Calculated properties

Calculations on orthorhombic PdPtZn in Cmcm with r²SCAN yield a unscreened plasma energy of free electrons of 6.78 eV, a least unscreened plasma energy over polarisations of 6.67 eV, a plasmonic quality −ε1/ε2 at 633 nm of 0.43, a sunlight absorbed by an opaque piece of 33 %, a daylight through a 10 nm film of 27 % and a width of hyperbolic range of 0.00 eV.

Calculations on MgHSe in C2/m with HSE yield a theoretical band gap of 4.15 eV.

With r²SCAN, we obtain for monoclinic Fe₄Co in C2/m a plasma frequency of 6.10 eV, a rms Fermi velocity of 6.22 ×10⁵ m/s, a resistivity times mean free path of 10.5 ×10⁻¹⁶ Ω m², a lowest plasma frequency of 5.91 eV, a highest plasma frequency of 6.32 eV and a resistivity times mean free path along best axis of 9.46 ×10⁻¹⁶ Ω m².

Calculations on orthorhombic CsTl₂PbBr₅ in Immm with HSE yield a theoretical least direct gap of 3.06 eV, a theoretical band gap with spin-orbit coupling of 2.36 eV and a theoretical least direct gap with spin-orbit coupling of 2.36 eV.

With r2SCAN+U, we obtain for NaFe(SO4)F·2H2O in P21/m a magnetic moment of 0.00 μB per atom.

Calculations on monoclinic ZnGaAl₃ in P2₁/m with r²SCAN yield an interband ε2 (0.5 eV) of 234, an interband ε2 (0.75 eV) of 153, an interband ε2 (1 eV) of 94, an interband ε2 (1.25 eV) of 51, an interband ε2 (1.5 eV) of 34 and an interband ε2 (2 eV) of 16.

Calculations on Sr2Mg2Ag15 in R-3m with r²SCAN yield a mean Bader charge (Sr) of 1.42 e, a mean Bader charge (Mg) of 1.36 e and a mean Bader charge (Ag) of -0.37 e.

With r2SCAN+rVV10, we obtain for monoclinic Cs₂Bi₂USe₆ in C2/m a nearest neighbours (U–Se) of 2.85 Å, a nearest neighbours (Bi–Se) of 2.94 Å and a nearest neighbours (Cs–Se) of 3.59 Å.

Calculations on Y2Ni3CuAs4 in P-4m2 with r²SCAN yield a volume of 16.2 Å³ per atom.

Calculations on orthorhombic Sc₃Au in Pnma with r²SCAN yield a volume of 22.0 Å³ per atom.

With r²SCAN, we obtain for rhombohedral SrLa₂Co in R3m an elastic constant (C11) of 42.0 GPa, an elastic constant (C12) of 27.8 GPa, an elastic constant (C13) of 10.7 GPa, an elastic constant (C33) of 28.6 GPa, an elastic constant (C44) of 6.9 GPa and an elastic constant (C14) of 0.7 GPa.

Calculations on La3IrAl3Sn2 in P-62m with r²SCAN yield a shear modulus of 43.3 GPa, a Young's modulus of 109 GPa, a Poisson ratio of 0.25, a density of 6.90 g/cm³, a hydrostatic bulk modulus of 71.7 GPa and a universal anisotropy index of 0.98.

With r²SCAN, we obtain for Co3Pd4 in C2/m an elastic constant (C11) of 268 GPa, an elastic constant (C12) of 171 GPa, an elastic constant (C13) of 105 GPa, an elastic constant (C22) of 213 GPa, an elastic constant (C23) of 140 GPa and an elastic constant (C33) of 265 GPa.

Calculations on tetragonal Zr₄CuZn in P4/mcc with r²SCAN yield an absorption of a small sphere in water (400 to 700 nm) of 17 μm²/μm³ and an absorption of a small sphere in water (700 to 1350 nm) of 3.9 μm²/μm³.

With r²SCAN, we obtain for rhombohedral ScHf₂Zn₉ in R-3m a states at Fermi level with spin-orbit coupling of 0.47 per eV per atom and a cohesive energy with spin-orbit coupling of 2.72 eV/atom.

With r²SCAN, we obtain for cubic La₃Y₂Ga₃O₁₂ in Ia-3d a formation energy of -3.21 eV per atom.